When BiCu3Te4 (No. 121) is calculated with r²SCAN, the electronic DOS in a window of about ±0.2 eV centered on the Fermi energy is 0.552 states/eV per atom.